When LaAg5Ba2Se5S in Cm, No. 8 is calculated with BEEF-vdW, the electron band mass is 0.25 mₑ.
When InAlGaP3 in Cc is calculated with SCAN+rVV10 (remark: doubtful), the electron band mass is 0.36 mₑ.
When cesium thallium zirconium fluoride (CsTlZrF6) in P312, No. 149 is calculated with r²SCAN, the electron band mass is 1.34 mₑ.
We ran r2SCAN+D4+SOC on Mg3BiClI2 in Pm and found that its electron band mass is 0.24 mₑ.